Computed values

## dissociation of adsorbed CF$_{2}$ into adsorbed CF and F on Ir(100)
RPBE//rev-vdW-DF2 results
activation energy from the adsorbed reactant: 0.53 eV

## SiH$_{2}$CH$_{3}$–H bond-breaking step SiH$_{3}$CH$_{3}$* → SiH$_{2}$CH$_{3}$* + H* on Si-terminated NbSi$_{2}$(10-12) with 7.8 CH$_{3}$ nm⁻² preadsorbed, cell cross-section 1.53 nm^2
optB88-vdW//rev-vdW-DF2 results
remark: the same calculation in rev-vdW-DF2 missed its lab check on clean surfaces' barriers; the surface itself rearranges; the barrier may be far too high, as the path may not begin at the reactant's lowest pose; the layer rearranges into a higher form than its reference, and a lower one may exist; may include a further rebuilding of the surface
activation energy from the adsorbed reactant: 0.63 eV

## reaction Rh(acac)(CO)$_{2}$* → Rh(CO)$_{2}$* + acac* on Rh(111) precovered with 6.4 CH$_{3}$ per nm², 1.57 nm² cell, acac: acetylacetonate
r2SCAN+rVV10//rev-vdW-DF2 results
remark: the same calculation in rev-vdW-DF2 missed its lab check on clean surfaces' barriers; DFT didn't follow the whole path; the slab's lower magnetic state isn't used
activation energy from the adsorbed reactant: 2.59 eV
E$_{TS}$(covered) − E$_{TS}$(clean), both relative to the gas phase: 2.68 eV

## C$_{2}$H$_{2}$* → 2 CH* on the Si-terminated HfSi(210) surface (b < c < a)
optB88-vdW//rev-vdW-DF2 results
remark: the same calculation in rev-vdW-DF2 missed its lab check
activation energy from the adsorbed reactant: 1.24 eV
energy of the activated complex relative to the reactant in the gas phase: -1.05 eV

## reaction Ru(C2H5)Cp(CO)2* → Ru(C2H5)Cp(CO)* + CO* on Ru(10-15) precovered with 8.9 CO per nm², cell cross-section 1.69 nm^2
r2SCAN+rVV10//rev-vdW-DF2 results
remark: the same calculation in rev-vdW-DF2 missed its lab check on clean surfaces' barriers
activation energy from the adsorbed reactant: 0.79 eV

## reaction NiCp(NO)* → Ni(NO)* + (Cp)* on Al/Ni-terminated NiAl(110) precovered with 10.7 H per nm², cell cross-section 0.94 nm^2
RPBE//rev-vdW-DF2 results
remark: the layer rearranges into a higher form than its reference, and a lower one may exist; the barrier may be too high, as the path starts above the reactants' lowest state; the saddle has no imaginary mode on a rigid slab
activation energy from the adsorbed reactant: 3.47 eV

## step HF* → F* + H* on the Al-terminated Al$_{3}$Ta(110) surface with a F precoverage of 17.2 nm⁻², cell cross-section 1.4 nm^2
rev-vdW-DF2 results
remark: this method missed its lab check on clean surfaces' barriers; the surface itself rearranges; the layer rearranges into a lower form than its reference; the layer has a lower arrangement that the search missed; counts from the reactant's rearranged layer; the top may be too high, as its layer is in a higher form than the reactant's; may include a further rebuilding of the surface; the layer is metastable
activation energy from the adsorbed reactant: 1.35 eV
reverse barrier referenced to the products adsorbed separately: 2.35 eV

## reaction Hf(N(CH3)2)Cp(NH)* → Hf(HN(CH3)2)CpN* on Hf/N-terminated HfN(100)
optB88-vdW//rev-vdW-DF2 results
remark: the same calculation in rev-vdW-DF2 missed its lab check
activation energy from the adsorbed reactant: 2.84 eV

## the reaction SiHCl3* → SiHCl2* + Cl* on Si-terminated tetragonal MoSi2(112) precovered with 8.1 CO per nm², 1.24 nm² cell
rev-vdW-DF2 results
remark: this method missed its lab check on clean surfaces' barriers; the surface itself rearranges; the layer rearranges into a lower form than its reference; an adsorbed state may be short-lived; the layer has a lower arrangement that the search missed; the barrier may be too high, as the path starts above the reactants' lowest state; counts from the reactant's rearranged layer; the top may be too high, as its layer is in a higher form than the reactant's; may include a further rebuilding of the surface; a lower path, on which other bonds change too, may exist
activation energy from the adsorbed reactant: 1.62 eV

## reaction Ni(tmeda)Cl2* → NiCl2* + tmeda* on Ni/Si-terminated NiSi(111) precovered with 3.9 I per nm², 1.54 nm² cell, tmeda: tetramethylethylenediamine
RPBE//rev-vdW-DF2 results
remark: the path may rise further; only an estimate, as no saddle converged; may be bound too weakly, as this method favours another spin; the reactant is unbound in this method, so this means little
activation energy from the adsorbed reactant: 0.73 eV

## dissociation of adsorbed Si$_{2}$H$_{6}$ into adsorbed SiH$_{3}$SiH$_{2}$ and adsorbed H on Ni-terminated δ-Ni$_{2}$Si(100), axes ordered b < a < c, at a CO precoverage of 5.7 nm⁻², cell cross-section 1.05 nm^2
rev-vdW-DF2 results
remark: this method missed its lab check on clean surfaces' barriers; an adsorbate has partly split; it may split as it lands
activation energy from the adsorbed reactant: 0.14 eV

## the reaction SiH2I2* → SiH2I* + I* on Si-terminated NiSi2(111) precovered with 15.6 Si per nm², 1.15 nm² cell
rev-vdW-DF2 results
remark: this method missed its lab check on clean surfaces' barriers
activation energy from the adsorbed reactant: 0.37 eV
energy of the activated complex relative to the reactant in the gas phase: -0.12 eV
E$_{TS}$(covered) − E$_{TS}$(clean), both relative to the gas phase: 0.18 eV

## reaction Cu(hfac)(vtms)* → Cu(CF3C(O)CC(CF3)O)(vtms)* + H* on Al-terminated θ-CuAl2(001) precovered with 1.6 hfac per nm², 1.83 nm² cell, hfac: hexafluoroacetylacetonate, vtms: vinyltrimethylsilane, SiC5H12
rev-vdW-DF2 results
remark: this method missed its lab check on clean surfaces' barriers; the surface itself rearranges; the layer rearranges into a higher form than its reference, and a lower one may exist
activation energy from the adsorbed reactant: 2.37 eV
energy of the activated complex relative to the reactant in the gas phase: -0.14 eV

## reaction TiCpCl2* → TiCl2* + (Cp)* on Si/Ti-terminated C54-TiSi2(131) (axes a < b < c)
r2SCAN+rVV10//rev-vdW-DF2 results
remark: the same calculation in rev-vdW-DF2 missed its lab check; the barrier may be too low, as DFT didn't follow the whole path; a much lower path may exist; DFT didn't follow the whole path
activation energy from the adsorbed reactant: 1.31 eV

## the reaction Si2Cl6* → 2 SiCl3* on Co/Si-terminated CoSi(100) precovered with 20.5 Co per nm², 1.17 nm² cell
rev-vdW-DF2 results
remark: this method missed its lab check on clean surfaces' barriers; it may split as it lands; the path may rise further; only an estimate, as no saddle converged; further bonds break past the saddle
activation energy from the adsorbed reactant: 0.00 eV

## reaction AlCl3* → AlCl2* + Cl* on Al-terminated γ-TiAl(110) precovered with 8.8 Cl per nm², cell cross-section 1.37 nm^2
rev-vdW-DF2 results
remark: this method missed its lab check on clean surfaces' barriers; the surface itself rearranges; the layer rearranges into a higher form than its reference, and a lower one may exist; an adsorbed state may be short-lived; the layer has a lower arrangement that the search missed; the search may have missed a lower arrangement of the layer; may include a further rebuilding of the surface; the layer is metastable; only an estimate, as no saddle converged
activation energy from the adsorbed reactant: 1.18 eV

## reaction AlH2(acac)* → AlH(acac)* + H* on Al/Cu-terminated η2-CuAl(001) (axes b < c < a), acac: acetylacetonate
rev-vdW-DF2 results
remark: this method missed its lab check
activation energy from the adsorbed reactant: 0.58 eV
energy of the activated complex relative to the reactant in the gas phase: -2.13 eV

## the reaction Mo((CH3)3CN)2(N(CH3)2)2* → Mo((CH3)3CN)(N(CH3)2)2* + (CH3)3CN* on Mo(321) precovered with 9.0 NH per nm², 1.67 nm² cell
rev-vdW-DF2 results
remark: this method missed its lab check on clean surfaces' barriers; the layer rearranges into a higher form than its reference, and a lower one may exist; it may split as it lands; the barrier may be far too high, as the path may not begin at the reactant's lowest pose; the search may have missed a lower arrangement of the layer; DFT didn't follow the whole path
activation energy from the adsorbed reactant: 2.46 eV

## reaction Al(CH3CH(CH2)CH3)(dmap)* → Al(CH3CH(CH2)CH3)* + dmap* on Al-terminated Ni2Al3(10-11), dmap: 1-dimethylamino-2-propoxide
optB88-vdW//rev-vdW-DF2 results
remark: the same calculation in rev-vdW-DF2 missed its lab check; DFT didn't follow the whole path
activation energy from the adsorbed reactant: 0.89 eV

## dissociation of adsorbed CH$_{2}$CHCHO into adsorbed CH$_{2}$CHCO and H on Ni(111)
optB88-vdW//rev-vdW-DF2 results
remark: the same calculation in rev-vdW-DF2 missed its lab check
activation energy from the adsorbed reactant: 0.64 eV
energy of the activated complex relative to the reactant in the gas phase: -1.14 eV

## elementary step SiF$_{3}$CH$_{3}$* → SiF$_{2}$CH$_{3}$* + F* at the Co/Si-terminated (110) surface of CoSi$_{2}$
r2SCAN+rVV10//rev-vdW-DF2 results
remark: the same calculation in rev-vdW-DF2 missed its lab check
activation energy from the adsorbed reactant: 0.99 eV
energy of the activated complex relative to the reactant in the gas phase: 0.61 eV

## CCHCHCC(ads) → CHCHC(ads) + C2(ads) on mixed-terminated (Si/Ti) Ti$_{5}$Si$_{3}$(0001)
r2SCAN+rVV10//rev-vdW-DF2 results
remark: the same calculation in rev-vdW-DF2 missed its lab check; run without spin, with rev-vdW-DF2's change with spin added; the program warned about an electronic state
activation energy from the adsorbed reactant: 1.08 eV

## the reaction SiCl4* → SiCl3* + Cl* on Si-terminated TaSi2(10-12) precovered with 6.5 I per nm², 1.53 nm² cell
r2SCAN+rVV10//rev-vdW-DF2 results
remark: the same calculation in rev-vdW-DF2 missed its lab check on clean surfaces' barriers; the surface itself rearranges; an adsorbed state may be short-lived; the barrier may be too high, as the path starts above the reactants' lowest state; the layer rearranges into a higher form than its reference, and a lower one may exist; the search may have missed a lower arrangement of the layer; DFT didn't follow the whole path
activation energy from the adsorbed reactant: 3.28 eV

## the reaction Al(CH3)2* → Al(CH3)* + CH3* on Al/Rh-terminated RhAl(110) precovered with 9.9 Al per nm², 1.01 nm² cell
rev-vdW-DF2 results
remark: this method missed its lab check on clean surfaces' barriers; the saddle is mainly another motion than the bond's breaking
activation energy from the adsorbed reactant: 0.01 eV
reverse barrier referenced to the products adsorbed separately: 1.01 eV
E$_{TS}$(covered) − E$_{TS}$(clean), both relative to the gas phase: 0.14 eV

## decomposition of Al(CH3)2(Cp)* into Al(CH$_{3}$)$_{2}$* and (Cp)* on Al/Ir-terminated IrAl(110)
RPBE//rev-vdW-DF2 results
remark: an adsorbate's ring lies on the surface, and has nearly left its metal
activation energy from the adsorbed reactant: 0.46 eV

## NH* + * → H* + N* on Al/Ru-terminated RuAl(110), with * a surface site
r2SCAN+rVV10//rev-vdW-DF2 results
remark: the same calculation in rev-vdW-DF2 missed its lab check; the slab's lower magnetic state isn't used
activation energy from the adsorbed reactant: 1.31 eV

## reaction CH3* → CH2* + H* on Si-terminated PtSi(011) (axes b < a < c) precovered with 3.8 CH3 per nm², cell cross-section 1.58 nm^2
rev-vdW-DF2 results
remark: this method missed its lab check on clean surfaces' barriers
activation energy from the adsorbed reactant: 1.80 eV
reverse barrier referenced to the products adsorbed separately: 1.08 eV
E$_{TS}$(covered) − E$_{TS}$(clean), both relative to the gas phase: 0.03 eV

## reaction Ti(N(CH3)2)3(Cp)* → Ti(N(CH3)2)2(Cp)* + N(CH3)2* on N/Ti-terminated TiN(100)
RPBE//rev-vdW-DF2 results
remark: the reactant is unbound in this method, so this means little
activation energy from the adsorbed reactant: 1.15 eV

## reaction ScCp2Cl* → ScCp2* + Cl* on Sc/Si-terminated ScSi(010) (axes c < a < b)
optB88-vdW//rev-vdW-DF2 results
remark: the same calculation in rev-vdW-DF2 missed its lab check
activation energy from the adsorbed reactant: 0.26 eV
energy of the activated complex relative to the reactant in the gas phase: -2.32 eV

## reaction AlH3(N(CH3)3)* → AlH2(N(CH3)3)* + H* on Al/Co-terminated CoAl(110) precovered with 3.3 CH2CHCH2 per nm², cell cross-section 0.91 nm^2
rev-vdW-DF2 results
remark: this method missed its lab check on clean surfaces' barriers
activation energy from the adsorbed reactant: 0.26 eV
energy of the activated complex relative to the reactant in the gas phase: -2.49 eV
E$_{TS}$(covered) − E$_{TS}$(clean), both relative to the gas phase: 0.91 eV

## reaction Ti(N(CH3)2)2Cl2* → Ti(N(CH3)2)Cl2* + N(CH3)2* on Al-terminated Al3Ti(110) precovered with 2.9 N(CH3)2 per nm², cell cross-section 1.4 nm^2
rev-vdW-DF2 results
remark: this method missed its lab check on clean surfaces' barriers; the layer rearranges into a higher form than its reference, and a lower one may exist
activation energy from the adsorbed reactant: 1.10 eV
energy of the activated complex relative to the reactant in the gas phase: 0.45 eV
E$_{TS}$(covered) − E$_{TS}$(clean), both relative to the gas phase: 1.97 eV

## elementary step CH$_{4}$* → CH$_{3}$* + H* on D0₂₃-type ZrAl$_{3}$(110) with Al termination
optB88-vdW//rev-vdW-DF2 results
remark: the same calculation in rev-vdW-DF2 missed its lab check
activation energy from the adsorbed reactant: 1.45 eV
energy of the activated complex relative to the reactant in the gas phase: 1.28 eV